Calculated properties

| crystal | symmetry | method | energy of the dominant peak in the electron energy-loss spectrum from time-dependent DFT [eV] |
|---|---|---|---|
| rhombohedral perovskite LaAlO$_{3}$ | - | time-dependent LDA | 31.0 |
| Ta2N | P-31m | time-dependent LDA | 23.6 |